Simulation summary

Task: estimate the r2SCAN result for TaScO4 (space group #119).
Answer: electronic permittivity by r2SCAN 4.36

Task: estimate the r2SCAN result for SrN2H4 (space group #14).
Answer: electronic permittivity by r2SCAN 2.72